First-principles data

Formula & Symmetry & Theory & Reflectance at 450 nm [%] & Reflectance at 550 nm [%] & Reflectance at 633 nm [%] & Reflectance at 650 nm [%] \\
\hline
LaNiCuGe2 & #129 & DFT (r2SCAN) & 41 & 40 & 47 & 48 \\
IrPdZn6 & #25 & DFT (r2SCAN) & 52 & 56 & 62 & 63 \\
Ba2YMg2Bi4 & #12 & r2SCAN+rVV10 & 46 & 42 & 41 & 41 \\
PtGeSi & #14 & DFT (r2SCAN) & 42 & 42 & 49 & 51 \\
Sr4Pd2Bi5 & #10 & r2SCAN+rVV10 & 50 & 46 & 46 & 46 \\
HgSnPo & P4/nmm & r2SCAN+rVV10 & 65 & 66 & 67 & 67 \\
YTa4C4 & I4/m & DFT (r2SCAN) & 50 & 50 & 53 & 54 \\
Y2CuGa2 & #12 & DFT (r2SCAN) & 41 & 44 & 55 & 56 \\
LaY2Ni2 & C2/c & DFT (r2SCAN) & 55 & 55 & 55 & 55 \\
Ca7Sb3O2 & #139 & DFT (r2SCAN) & 33 & 24 & 18 & 18 \\
BaIrIn3 & I4mm & DFT (r2SCAN) & 41 & 50 & 60 & 62 \\
Sc2ZrRh4Zn & #166 & DFT (r2SCAN) & 39 & 39 & 49 & 50 \\
SrIrGa2 & #166 & DFT (r2SCAN) & 53 & 54 & 57 & 57 \\
ScNbRu2 & #123 & DFT (r2SCAN) & 54 & 58 & 57 & 56 \\
ZrFe4Sn & #216 & DFT (r2SCAN) & 53 & 60 & 63 & 63 \\
Ca3Y3MgTe8 & R-3m & r2SCAN+rVV10 & 31 & 24 & 21 & 20 \\